{"compound": "AlInN6Sc4", "space_group": "C2/m", "method": "LAK", "remark": "doubtful: it includes the strain energy of another functional's geometry", "energy of mixing ΔE_mix (reference states: Sc2InN3 and Sc2AlN3, both in space group P-3m1) [meV per atom]": 31.84}